compound; case; functional; remark; solution energy (taking up corundum and HF and giving off monoclinic HfO2 and H2O) [eV per Al]; magnitude of the change on doping in the vacuum-level step [eV]
freestanding (100)-oriented HfO2 thin film 6 cation layers thick, cut from the ferroelectric orthorhombic Pca2_1 phase; polar axis c, 1×2 cell, bare, doped with 1 Al for Hf and 1 F for O per 51 Å² cell, dopants in the middle layers; PBEsol on r2SCAN+rVV10 geometries; "not checked against measurements; the doped film is only metastable; includes a rearrangement of a face"; -0.087; 0.15